{"compound": "IrSr3C3P2N", "space_group": "Pm", "method": "DFT (PBEsol)", "remark": "doubtful: the gap is so narrow that the bands may be inverted", "harmonic mean of the directional hole effective masses [m0]": 0.618}
{"compound": "PbCdF6", "space_group": "R-3", "method": "r²SCAN+D3(BJ)", "remark": "doubtful", "harmonic mean of the directional hole effective masses [m0]": 6.484}
{"compound": "TiSi3O8", "space_group": "P2/m", "system": "(001) in-plane biaxial strain of +1.5%, no out-of-plane cell relaxation", "method": "optB86b-vdW", "harmonic mean of the directional hole effective masses [m0]": 1.569}
{"compound": "Zn2Cd2S3Se", "space_group": "P3m1", "method": "DFT (PBEsol)", "harmonic mean of the directional hole effective masses [m0]": 0.307, "modulus of rigidity (Hill average) [GPa]": 22.33, "Young's modulus (Voigt–Reuss–Hill average) [GPa]": 60.12, "C11 [GPa]": 93.60, "C12 [GPa]": 50.84}
{"compound": "TiHf2SiO8", "space_group": "P2/m", "system": "at p = 3 GPa", "method": "GLLB-SC", "harmonic mean of the directional hole effective masses [m0]": 2.454}
{"compound": "BaSr2O3", "space_group": "C2/m", "method": "DFT (PBEsol)", "remark": "doubtful", "harmonic mean of the directional hole effective masses [m0]": 1.109}
{"compound": "GaKBr6", "space_group": "P1", "system": "-1% strain applied along the [001] axis", "method": "DFT (PBEsol)", "remark": "doubtful", "harmonic mean of the directional hole effective masses [m0]": 2.706}
{"compound": "WSc6O12", "space_group": "R-3", "system": "-1.2% equibiaxial strain in (0001)", "method": "DFT (PBEsol)", "harmonic mean of the directional hole effective masses [m0]": 1.141, "strain energy per atom [meV/atom]": 3.592, "mean biaxial stress (tension positive) [GPa]": -4.014}
{"compound": "In2Ga2Al3Sb7", "space_group": "R3m", "method": "r2SCAN meta-GGA", "harmonic mean of the directional hole effective masses [m0]": 0.097}
{"compound": "C6H9N3S2", "space_group": "P21", "method": "DFT-LDA", "harmonic mean of the directional hole effective masses [m0]": 2.997}
{"compound": "LiNa2SbS4", "space_group": "I-4", "system": "lattice parameters set to Na2LiSbSe4 values", "method": "WC", "harmonic mean of the directional hole effective masses [m0]": 1.398}
{"compound": "Mg6Te5Se", "space_group": "C2/m", "system": "-2.4% uniaxial strain along [010]", "method": "TASK", "harmonic mean of the directional hole effective masses [m0]": 0.392}